| compound | symmetry | system | experiment | theory | remark | result |
|---|---|---|---|---|---|---|
| nickel silicide (NiSi₂) | Fm-3m | - | - | GGA-PBEsol | doubtful | average DOS within approximately ±0.4 eV of the Fermi level 0.325 states/eV per atom |
| cesium lithium sulfide (CsLi₃S₂) | P-3m1 | - | - | LDA | - | electron effective mass 0.40 mₑ |
| Bi₄Sb₂Te₉ | - | point defect Bi_Te⁰ (next to 3 Bi) in a sheet, 30 atoms per supercell, pure elements as reference | - | PBEsol+D3(BJ) | doubtful: it includes the strain energy of another functional's geometry | formation energy 1.13 eV |
| wurtzite CdS | P6₃mc | (10-10) face, d_slab = 10.7 Å | CdS (P63mc): electron affinity = 4.5 eV (n-type) | PBE0@PBE | - | EA 3.88 eV |